Calculated properties

Formula	Space group	Case	Functional	Theoretical band gap [eV]	lab value
HfZrTa4Mo2C6	Pm	under biaxial strain of +1.5% in the (010) plane	HSE12s	0.00	-
SiSe2	P21/c	-2% uniaxial strain along [010]	PBE0-1/3	4.48	unstrained SiSe2 (phase not stated): band gap 2.4 eV
Sc4ZnAuAg6 intermetallic	I4mm	-	GGA-PBEsol	0.00	-
antiperovskite Ba3SnO	Pm-3m	6 GPa	PBEsol+D3(BJ)	0.00	-